DFT results

compound, space group, system, theory, remark, result
C9H5N3, #14, small electron polaron, r²SCAN+rVV10, the carrier may be free, energy gain of the trapped state over the delocalized state 0.09 eV; level depth from the CBM (E_CBM − E) 0.24 eV; lattice deformation energy 0.15 eV
Ca3Cu2Zn2As4, #164, self-trapped hole (STH), r2SCAN, no self-trapped carrier was found, energy gain of the trapped state over the delocalized state 0.00 eV
Ga3AlO6, #2, self-trapped hole (STH), r2SCAN, -, energy gain of the trapped state over the delocalized state 0.68 eV; height of the level above the top of the valence band 1.90 eV; lattice deformation energy 1.22 eV
Rb2NaAl6F21, #5, small electron polaron, r2SCAN, "By its imaginary polar vibration the perfect crystal would distort at 0 K, and these numbers are for the undistorted form", energy gain of the trapped state over the delocalized state 0.13 eV; level depth from the CBM (E_CBM − E) 5.06 eV; lattice deformation energy 4.93 eV
tetragonal arsenic pentoxide, -, self-trapped hole (STH), r2SCAN, -, energy gain of the trapped state over the delocalized state 0.80 eV; height of the level above the top of the valence band 2.04 eV; lattice deformation energy 1.24 eV; hopping barrier 0.03 eV
CsNaTiO3, #63, self-trapped hole (STH), r2SCAN, -, energy gain of the trapped state over the delocalized state 0.64 eV; height of the level above the top of the valence band 2.10 eV; lattice deformation energy 1.46 eV
Cu2GaBS4, I-4, self-trapped hole, r2SCAN, no self-trapped carrier was found, energy gain of the trapped state over the delocalized state 0.00 eV
In2MoO4(TeO3)2, #14, self-trapped hole (STH), r²SCAN+rVV10, -, energy gain of the trapped state over the delocalized state 0.56 eV; height of the level above the top of the valence band 1.44 eV; lattice deformation energy 0.88 eV; hopping barrier 0.18 eV